Calculated properties

crystal; space group; case; method; mean distance from Ge to its 9 nearest neighbours [Å]; mean distance from Si to its 9 nearest neighbours [Å]
ordered TiZrSi0.5Ge0.5; C2/m; superlattice, 2/2 stacking; GGA-PBEsol; 2.755; 2.732